Computed values

crystal & symmetry & system & theory & remark & result \\
\hline
BaIr2In5 & Immm & (100) surface, 8.7 Å film & HSE & - & vacuum work function 3.9 eV \\
Pd$_{5}$Ag$_{2}$ & C2/c & - & EAM (force field) & - & lowest optical phonon frequency at Γ (imaginary shown as negative) 73.30 cm-1 \\
(001) Sn$_{3}$Se$_{4}$ surface & C2/m & thickness t = 12.4 Å & r²SCAN & - & EA 5.0 eV \\
Hf$_{3}$Se$_{2}$ & I4/mmm & two-dimensional structure, 3-layer-thick film & rVV10 & doubtful & vacuum work function 4.1 eV \\